First-principles data

monoclinic B$_4$NP$_2$As(010) [No. 8], 7.6 Å thick film; LDA; ionization potential (IP): 5.6 eV
orthorhombic ordered W$_{0.5}$Mo$_{0.5}$S$_2$ [No. 35], two-dimensional structure, 4-layer; optB88-vdW; ionization potential (IP): 5.4 eV
Sr2In2O5 [C2/m], (100) surface, 14.4 Å film; mBEEF; ionization potential (IP): 4.2 eV
MgLa2IrO6 [P21/c], (010) surface, 11.2 Å film; HSE06; ionization potential (IP): 5.3 eV
hexagonal La$_2$Cu$_2$GeSn(11-20) [No. 187], 4.4 Å thick film; r2SCAN+SOC; ionization potential (IP): 3.6 eV
rhombohedral InGeTe$_3$ [No. 148], two-dimensional structure, 2-layer; rVV10; ionization potential (IP): 5.4 eV
orthorhombic BaCuMnSe$_3$(110) [No. 63], 7.6 Å thick film; HSE06; ionization potential (IP): 4.5 eV
orthorhombic Ag$_3$PTe$_4$(100) [No. 31], 4.3 Å thick film; r2SCAN; ionization potential (IP): 4.8 eV
scheelite rubidium perrhenate(001), 9.7 Å thick film; BEEF-vdW; ionization potential (IP): 7.9 eV
orthorhombic ordered PbSe$_{0.5}$Te$_{0.5}$(100) [No. 59], 4.4 Å thick film; HSE12; ionization potential (IP): 4.9 eV
rhombohedral ordered Cd$_{0.5}$Zn$_{0.5}$Se(11-20) [No. 160], 8.3 Å thick film; PBEsol; ionization potential (IP): 5.7 eV
monoclinic CuZrF$_6$ (copper(II) hexafluorozirconate) [No. 12], (001) face, 8.3 Å thick film; PBEsol; ionization potential (IP): 8.3 eV
tetragonal Cs$_2$PdHgCl$_6$(100) [No. 139], 14.8 Å thick film; optB88-vdW; ionization potential (IP): 6.0 eV
BaMgAsF [P4/nmm], (100) surface, 8.7 Å film; r2SCAN; ionization potential (IP): 3.8 eV
monoclinic NaSO$_2$(001) [No. 13], 5.8 Å thick film; r2SCAN; ionization potential (IP): 4.6 eV
orthorhombic BaCu$_2$S$_2$(001) [No. 62], 15.3 Å thick film; PBEsol; ionization potential (IP): 2.9 eV
LiInI$_4$O$_{12}$, two-dimensional structure; PBEsol; ionization potential (IP): 6.9 eV
hexagonal FrZnAs(11-20) [No. 187], 6.4 Å thick film; r2SCAN+SOC; ionization potential (IP): 3.4 eV
CsAgCl$_2$, slab cut parallel to the (001) plane, roughly 11 angstroms thick; r2SCAN; ionization potential (IP): 5.6 eV
NbOBr2 [P-1], sheet, 2 layers; LDA; ionization potential (IP): 5.8 eV
monoclinic Sn$_3$GeSi$_2$(010) [No. 8], 4.2-Å-thick slab passivated with hydrogen; PBEsol; ionization potential (IP): 4.9 eV
RbMgAgTe$_2$, slab cut parallel to the (100) plane, ≈9 Å thick, Te → S substitution at the outermost Te sites; PBEsol; ionization potential (IP): 4.0 eV
Cs4RuO4 [C2/m], (010) surface, 6.6 Å film; LDA; ionization potential (IP): 0.7 eV
orthorhombic MgCd$_2$Hg$_2$S$_5$(100) [No. 44], 8.2 Å thick film; PBEsol; ionization potential (IP): 5.8 eV
orthorhombic Bi$_2$S$_2$Se(010) [No. 71], 11.1 Å thick film; N12-SX; ionization potential (IP): 5.5 eV
orthorhombic Gd$_2$Te$_3$ (gadolinium(III) telluride) [No. 62], (001) face, 11.6 Å thick film; HISS; ionization potential (IP): 5.0 eV
FeP4, (110) film, about 9 Å thick, with As for the outermost P; r2SCAN; ionization potential (IP): 5.2 eV
Ge5S2Se2Te [Cm], (010) surface, 5.9 Å film; r2SCAN; ionization potential (IP): 4.8 eV
monoclinic Ba$_4$TeI$_4$(110) [No. 12], 9.2 Å thick film; PBEsol; ionization potential (IP): 2.6 eV
orthorhombic ordered Cd$_{0.5}$Zn$_{0.5}$O(100) [No. 33], 14.7 Å thick film; HSE06; ionization potential (IP): 6.3 eV
monoclinic Hf$_2$Te$_3$(100) [No. 11], 13.9 Å thick film; HSE06; ionization potential (IP): 4.4 eV
InGeI3 [Cmcm], (110) surface, 8.3 Å film; HSE06; ionization potential (IP): 6.0 eV